Simulation summary

vacant O site near the amorphous SiO2/monolayer MoS2 interface, 1.8 Å into the amorphous SiO2 from interface 1, at a site bonded to 2 Si; HSE06+D3(BJ) (remark: one site in one model); net spin polarization N↑ − N↓ in charge state +2 0.00 Bohr magnetons; minimum Si–Si distance across the vacancy (q = +2) 4.89 Å
Si3N4, recoiling N atom, β-Si3N4 structure, on a threefold axis, bonded to 3 Si, 182-atom cell at 0 K, kicked along [-0.01 0.26 -0.26 -1], 64° from pointing at a bonded neighbour, on a line that passes 1.5 Å from the N atom 2.4 Å ahead, one trajectory after a recoil of 17.2 eV; RPBE on r2SCAN geometries (remark: not checked against measurements); excess potential energy ΔE_pot over the pristine lattice at the trajectory's highest-energy snapshot 13.14 eV
bare Mo(110), reaction Mo(cht)(CO)3 → Mo(cht)(CO)2* + CO* (Mo(cht)(CO)3 = tricarbonyl(cycloheptatriene)molybdenum) at a full inhibitor layer of butylphosphonic acid (bound by BuPO3H2 → PC4H10O3* + ½ H2; 5.9 per nm²), less one molecule per cell,, 1.54 nm² cell, gas at 10 Pa; transition-state theory on rev-vdW-DF2//r2SCAN+rVV10 (remark: not checked against measurements; from a constrained structure, not a true saddle; the final products' energy is unknown; the inhibitors move aside, over an unknown barrier; the reference layer relaxed to a lower form; with estimated vibrations); base-10 logarithm of the per-site net rate in s⁻¹ at 150 °C, assuming no competing reactions -94.6; base-10 logarithm of the per-site net rate in s⁻¹ at 250 °C, assuming no competing reactions -77.4; base-10 logarithm of the per-site net rate in s⁻¹ at 350 °C, assuming no competing reactions -65.6
sinoite (disilicon dinitride oxide), Si vacancy defect paired with H in an interstitial position (v_Si–H_i), charge -2, spin 1/2, about C1 symmetry, nucleus: Si with 1 O at 1.62 Å and 3 N at 1.69 to 1.75 Å, 1.69 Å from the atom with the most spin; PBEsol on HSE06 geometries; ∫(ρ↑ − ρ↓) dV over the atom's Voronoi cell 0.002 electrons